Calculated properties

At the DFT (r2SCAN) level, orthorhombic YScZn (Pnma, #62) shows a V/N of 23.1 Å^3/atom.

At the DFT (r2SCAN) level, the tetragonal PrEu$_{2}$(001) surface (I4/mmm, #139) (remark: on (001), next to Eu and Pr) shows an adsorption energy ΔE$_{ads}$ of H$_{2}$ dissociated into neighboring fragments, calculated with r2SCAN of -1.86 eV.

According to hybrid DFT (HSE06), tetragonal AgZn$_{2}$InPo$_{4}$ (I-42m, #121) has a calculated min. direct gap of 0.08 eV.

According to r2SCAN+rVV10, orthorhombic GdIrSb (Pnma, #62) has a bulk elastic modulus of 137 GPa.

At the DFT (r2SCAN) level, cubic RuO$_{4}$ shows a shear modulus μ of 7 GPa and a Young's modulus of elasticity of 17 GPa.

At the r2SCAN+rVV10 level, rhombohedral Cd$_{3}$In$_{2}$Se$_{6}$ (R3, #146) shows a hydrogenic donor binding energy of 20.5 meV, a hydrogenic donor radius of 35.3 Å and a total (electronic + ionic) dielectric constant ε$_{0}$ for screening of a point charge of 9.9.

At the r2SCAN0 level, tetragonal Ba$_{11}$Sr$_{4}$PdO$_{16}$ (I4/mmm, #139) shows a V/N of 19.4 Å^3/atom.

At the r2SCAN+rVV10, against HSE06's band edges level, Ni in an interstitial position (Ni$_{i}$) in cubic Mg$_{3}$CdTe$_{4}$ (P-43m, #215) shows an E$_{C}$ − E$_{D}$ of 1.03 eV and a deepest defect level measured from the nearest band edge of 1.03 eV.

According to r2SCAN+rVV10, Y7HgS5 (Cmcm) has a ρ of 5.51 g/cm3, an E$_{hull}$ (compound itself excluded from the hull) of 5 meV/atom, a cohesive energy of the solid of 5.49 eV atom⁻¹ and a N(E$_{F}$) of 0.54 per eV per atom.

At the r2SCAN+rVV10 level, tetragonal ZnIn$_{2}$SnSb$_{4}$ (I-42m, #121) shows a magnetic moment per atom of 0.00 μ_B/atom.

According to DFT (r2SCAN), Ca2PF (R-3m) has a ΔH$_{f}$ of -2.22 eV atom⁻¹.

According to hybrid DFT (HSE06), monoclinic LaY$_{3}$Sc$_{4}$O$_{12}$ (Pm, #6) has a smallest HSE06 direct gap between the first and second conduction bands near the band edge (up to 5 eV) of 0.09 eV.

According to DFT (r2SCAN), monoclinic CdZn$_{2}$O$_{3}$ (Cc, #9) has a V/N of 13.1 Å^3/atom.

According to DFT (r2SCAN), orthorhombic Hf$_{3}$PdC (Cmcm, #63) has a ρ of 12.78 g/cm3, an E$_{hull}$ (compound itself excluded from the hull) of -2 meV/atom, a cohesive energy of the solid of 6.92 eV atom⁻¹ and a N(E$_{F}$) of 0.55 per eV per atom.

According to r2SCAN+rVV10, monoclinic ScTa$_{3}$O$_{9}$ (P2$_{1}$/m, #11) has a magnetic moment per atom of 0.00 μ_B/atom.

According to DFT (r2SCAN), ErTa3C4 (Cmmm) has a V/N of 11.9 Å^3/atom.

At the DFT (r2SCAN) level, O in an interstitial position (O$_{i}$) in hexagonal CoGa$_{2}$Al$_{6}$ (P-62m, #189) shows an E$_{b}$ of one added O atom of 3.08 eV, a change in cell volume induced by one extra oxygen atom of 11.5 Å^3 and a change in total magnetization of the cell upon insertion of one O atom of 0.00 μB.

According to DFT (r2SCAN), V3Zn3N (Fd-3m) has a ΔH$_{f}$ of -0.51 eV atom⁻¹.

At the DFT (r2SCAN) level, a TmNi₃Ga₂(112̄0) slab (P6/mmm) (nonmagnetic calculation) shows a γ$_{surf}$ of 1.77 J m⁻².

According to DFT (r2SCAN), the (201) surface of Mn2Al2As (C2/m) has a γ$_{surf}$ of 1.08 J m⁻².

At the DFT (r2SCAN) level, interstitial He in ScHf4N5 (R-3m) shows an E$_{b}$ of one added He atom of -3.61 eV, a change in cell volume induced by one extra helium atom of 5.0 Å^3 and a change in total magnetization of the cell upon insertion of one He atom of 0.00 μB.

At the DFT (r2SCAN) level, the (105) surface of LiNi2P2 (I4/mmm) (no spin) shows a γ$_{surf}$ of 1.01 J m⁻².

At the the study of adsorption in BEEF-vdW (on RPBE's structures) level, the cubic ZrFe$_{4}$Al(111) surface (F-43m, #216) shows a standard deviation of the hydrogen adsorption energy over the BEEF-vdW ensemble of 0.06 eV, a standard deviation of the sulfur adsorption energy over the BEEF-vdW ensemble of 0.12 eV and a BEEF-vdW ensemble uncertainty in the adsorption energy difference between H and S of 0.10 eV.

At the PET-MAD level, the cubic InCr$_{4}$Se$_{8}$(100) surface (F-43m, #216) shows a MLIP molecular adsorption energy of CH$_{4}$ (MLIP-relaxed structures) of -0.16 eV.